At the r2SCAN level, Ba2InTaO6 [Fm-3m] shows a magnetic moment of 0.0 μB per atom. At the r2SCAN level, TiNb2C3(131) surface [C2/m] shows a surface energy of 1.6 J/m². According to r2SCAN, CaNb31N32 [Pm-3m] has a formation energy of -1.1 eV per atom. According to TDDFT on the F centre (PBE0, in an embedded cluster), Rb6OBr4 [R-3c] has a mean energy of the F centre's absorption band by TDDFT of 2.01 eV, a photon energy of the lowest part of the F centre's band by TDDFT of 1.812 eV and a splitting of the F centre's band by TDDFT of 0.45 eV. At the r2SCAN level, Al3BC [P63cm] shows a formation energy of -0.2 eV per atom. At the r²SCAN+rVV10 level, HoBiS3 [R3c] shows a density of 6.04 g/cm³ and an energy above competing phases of 45 meV/atom. At the r²SCAN+rVV10 level, Ba4LaO5 [I4] shows a magnetic moment of 0.0 μB per atom. According to HSE06, Hf9Mo4S [P63/mmc] has a computed band gap of 0.0 eV. At the r2SCAN level, Ni5RhIn3Sn3 [Pmm2] shows a formation energy of -0.3 eV per atom. At the r2SCAN level, Ba2NiRh [R3m] shows a volume of 34 Å³ per atom. At the HSE06 level, Mg4HfN4 [P-1] shows a computed least direct gap of 2.49 eV and a computed band gap with spin-orbit coupling of 2.34 eV. At the r2SCAN level, Fe3GaN [R-3m] shows a density of 7.49 g/cm³, an energy above competing phases of 175 meV/atom, a cohesive energy of 4.41 eV/atom and a states at Fermi level of 0.19 per eV per atom. According to r2SCAN, the (101) surface of Ag6SiO4(SO4) [I41/amd] has a surface energy of 0.5 J/m². According to HSE06, PrScO3 [Pnma] (remark: 4f levels left out) has a computed band gap of 6.1 eV. As measured, it has a band gap of 4.74 eV. At the BEEF-vdW level, half-Heusler PrNiBi (compare: mixture) shows a formation energy in BEEF-vdW of -0.621 eV per atom, a spread of the formation energy over BEEF-vdW's ensemble of 0.133 eV per atom, a spread of the energy above the mixture of its competing phases of 63 meV per atom and a share of the ensemble in which it lies below the mixture of its competing phases of 55 %. According to r²SCAN+rVV10, MgInGaTe4 [I-4] has a magnetic moment of 0.0 μB per atom. According to r²SCAN+rVV10, the (100) surface of C12N2F10 [C2/c] has an ionization energy of 6.1 eV. At the r2SCAN level, KPt4Ga4 [I422] shows a volume of 20 Å³ per atom. According to r²SCAN+rVV10, SeOF2 [P2_1] has a shear modulus of 11 GPa and a Young's modulus of 28 GPa. According to r²SCAN+rVV10, InIrO4 [P21/c] has a volume of 12 Å³ per atom. According to r2SCAN, ZnBeO2 [Pna21] has a magnetic moment of 0.0 μB per atom. According to r2SCAN, La2Zn6Si3 [P-62m] has a volume of 19 Å³ per atom. According to r2SCAN, K2SnO3 [Pnma] has a magnetic moment of 0.0 μB per atom. At the r²SCAN+rVV10 level, GeBr2F2 [C2/c] shows a density of 3.74 g/cm³, an energy above competing phases of 19 meV/atom and a cohesive energy of 3.36 eV/atom. According to r2SCAN, Y3InO6 [Ia-3] has a density of 5.47 g/cm³, an energy above competing phases of 30 meV/atom and a cohesive energy of 6.52 eV/atom. At the HSE06 level, Gd6WO12 [R-3] shows a computed band gap of 4.4 eV. According to r2SCAN, Sc3TaN4 [Pm-3m] has a shear modulus of 191 GPa and a Young's modulus of 457 GPa. According to r2SCAN, TiO(SO4) [Pnma] has a density of 2.76 g/cm³, an energy above competing phases of 6 meV/atom and a cohesive energy of 5.33 eV/atom. When TiO(SO4) (orthorhombic, Pmn21) is measured, the density is 2.96 g/cm³. According to HSE06, Sm2CuMnO6 [P2_1/c] has a volume of 11 Å³ per atom. At the r2SCAN level, CaYSi2 [Pmma] shows a density of 3.42 g/cm³, an energy above competing phases of 34 meV/atom, a cohesive energy of 4.61 eV/atom and a states at Fermi level of 0.44 per eV per atom. At the RPBE level, the (112) facet of famatinite (Cu3SbS4) shows a surface energy of 0.1 J/m². At the PBEsol level, Ti5TaC5 [C2/m] shows a shear modulus of 171 GPa and a Young's modulus of 416 GPa.